First-principles data

- monoclinic Zn2Ag5Mg5 (C2/m), Sn-for-Zn substitution, 1 in 6: r2SCAN+SOC (remark: doubtful: it includes the strain energy of another functional's geometry) substitution energy E_sub -0.11 eV
- tetragonal AlMoW2 (P42/mmc), Cd-for-Al substitution, 1 in 8: DFT-HSE06 substitution energy E_sub 2.62 eV
- W2Rh9Ga (P4/mmm), Ta substituting for W, 1 in 8: GAM (remark: doubtful: it includes the strain energy of another functional's geometry) substitution energy E_sub -1.28 eV
- FrTl3I4 (Cmmm), Pb substituting for Tl (site 1 of 2), 1 in 12: DFT-r2SCAN substitution energy E_sub 1.68 eV
- monoclinic As2Se3 (C2/m), W-for-As substitution (3-fold site), 1 in 12: DFT (LDA) (remark: doubtful: it includes the strain energy of another functional's geometry) substitution energy E_sub 1.71 eV
- orthorhombic Ag3Ba5 (Fmmm), Mg-for-Ag substitution (10-fold site), 1 in 12: DFT-PBEsol substitution energy E_sub 0.23 eV
- cubic RhSrKH6 (F-43m), Ir-for-Rh substitution, 1 in 8: DFT-HSE06 (remark: doubtful: it includes the strain energy of another functional's geometry) substitution energy E_sub -0.40 eV
- tetragonal AlPdCaSi2 (I-4m2), Ga-for-Si substitution, 1 in 18: r2SCAN+SOC (remark: doubtful: it includes the strain energy of another functional's geometry) substitution energy E_sub -0.07 eV
- monoclinic Pt3SrP (C2/m), K-for-Sr substitution, 1 in 6: SevenNet-0 (machine-learned potential) substitution energy E_sub 1.90 eV
- Ga4Se3S (Pmc21), Br substituting for Se (site 3 of 3), 1 in 12: HSE06+D3(BJ) (remark: doubtful: it includes the strain energy of another functional's geometry) substitution energy E_sub 1.21 eV
- zinc blende SiC, Li-for-Si substitution, 1 in 27: r2SCAN+D3(BJ) substitution energy E_sub 5.52 eV
- chalcopyrite SnZnAs2, Rh-for-Zn substitution, 1 in 8: r2SCAN+D3(BJ) (remark: doubtful) substitution energy E_sub 1.18 eV
- rhombohedral Cd6S5Se (R3), In-for-Cd substitution (site 1 of 4), 1 in 12: optB86b-vdW (remark: doubtful: it includes the strain energy of another functional's geometry) substitution energy E_sub 0.88 eV
- monoclinic InHg10Ba3 (C2/m), Au-for-Hg substitution (10-fold site), 1 in 20: PET-OMAD-S (machine-learned potential) substitution energy E_sub -0.09 eV
- orthorhombic In3Pd4MgBa2 (C222), Sr-for-Ba substitution, 1 in 6: DFT-HSE06 substitution energy E_sub -0.01 eV
- tetragonal Ga2In3P4As (I-4m2), Sn-for-In substitution (next to 2 As and 2 P), 1 in 9: r2SCAN+rVV10 substitution energy E_sub 1.49 eV